First-principles data

Formula & Case & Functional & Distance from Ru to its nearest bonded Al neighbour [Å] & Longest Ru–Al bond [Å] & Minimum Ru–Ru bond length [Å] & Largest bond length d(Ru–Ru) [Å] & Interatomic distance of the Ru-N bond (substrate to adsorbate) [Å] \\
\hline
bare RuAl(110) & surface Ru atom (bonded to 6 Al and 4 Ru, and to N of the adsorbate; 0.2 Å above the adsorbate-free surface's top heavy atom) beside intact adsorbed NMe3, coverage 1.00 per nm² & r2SCAN+rVV10 & 2.58 & 2.70 & 3.00 & 3.11 & 2.34 \\